DFT results

* gas-phase reaction Ru(dmpd)2 + Si(OH)4 → Ru(OSi(OH)3)(dmpd) + Hdmpd, second reactant: a molecular model of a silanol, in a model with no Si-H; surface modeled: silica; Hdmpd: 2,4-dimethyl-1,3-pentadiene, dmpd: 2,4-dimethylpentadienyl: ωB97X-D3(BJ) R_Ru–C (reacting bond in reactant 1) 2.15 Å, BO_Mayer(Ru–C) of the reacting bond in reactant 1 2.79, net charge on the Ru atom in reactant 1 by Hirshfeld partitioning 0.38 e, R_H–O (reacting bond in reactant 2) 0.96 Å, H–O Mayer bond order in the second reactant (reacting bond) 0.94
* Cu (Fm-3m), substitutional-interstitial Ru-C pair (Ru on the Cu site), supercell with 108 lattice sites: DFT (r2SCAN) Ru–C separation in the most stable configuration found 1.84 Å